First-principles data

Sr₂PbS₃ (space group No. 71); WC; harmonic mean of the directional hole effective masses: 0.422 m₀
Pd₂Pt₃Ni₂ (space group No. 107); BLYP (remark: doubtful: it includes the strain energy of another functional's geometry); formation enthalpy: 0.09 eV per atom
Ga₅NPAs₃ (space group No. 1), P1-ordered, unlike-pair fraction 45%; DFT-r2SCAN; effective mass of electrons: 0.06 m₀
In₃GaN₃Sb (space group No. 156), +1.5% [0001] uniaxial strain; r²SCAN+rVV10; lattice constant a: 3.359 Å; unit-cell parameter c: 15.24 Å; calculated density: 6.444 g/cm³; ⟨d_NN⟩: 2.165 Å; shortest bond length from N to its first coordination sphere: 1.924 Å; maximum distance from N to its first-shell neighbors: 2.214 Å
KBrCl₆ (space group No. 12), sheared by +4.5% between the [100] and [010] axes; DFT-HSE06 (remark: doubtful: the step to a band edge, which was taken from another method's bands, may not hold here); calculated minimum direct band gap: 3.112 eV
Sc₄SiPS₂ (space group No. 66); DFT-PBEsol; calculated density: 3.484 g/cm³; ⟨d_NN⟩: 2.613 Å; lattice constant a: 7.424 Å; lattice parameter b: 10.50 Å; unit-cell parameter c: 7.411 Å
ordered Ta₁.₇₅Nb₀.₂₅Au (space group No. 107); DFT-r2SCAN; electronic density of states near the Fermi level (within about 0.4 eV): 0.654 states/eV per atom
IrCuAl₆ (space group No. 187); PET-OMat-S (machine-learned potential) (remark: without LO-TO splitting); ω_max(Γ): 378 cm-1
Mg₆GeO₈ (space group No. 225); r²SCAN+rVV10 (remark: doubtful); harmonic mean of the directional hole effective masses: 1.227 m₀
CsOsF₆ (space group No. 166); DFT-PBEsol; largest on-site spin moment: 2.074 μB
WTi₂Ge₃ (space group No. 38); r²SCAN+rVV10 (remark: doubtful: it includes the strain energy of another functional's geometry); formation enthalpy: -0.22 eV per atom
Nb₄Mo₂Si₃Ge (space group No. 38); DFT-PBEsol; atomic volume: 15.3 Å³ per atom
Tm₂PdPtBi₂ (space group No. 115); PET-OMat-S (machine-learned potential); formation enthalpy: -0.94 eV per atom
Nb₄Fe₅Ge (space group No. 123); DFT (LDA); electronic density of states near the Fermi level (within about 0.2 eV): 0.941 states/eV per atom; spin polarization near E_F: 51.04 %; largest on-site spin moment: 1.101 μB
Mg₃BN₃ (space group No. 123), +1.5% (100) biaxial strain; DFT-r2SCAN; energy relative to the unstrained structure: 4.648 meV/atom; half-trace of the in-plane stress tensor (compression negative): 4.841 GPa
C12H36Cl12O6S6Tc3 (space group P-1), at 3 GPa; BEEF-vdW (remark: doubtful); effective mass of electrons: 4.87 m₀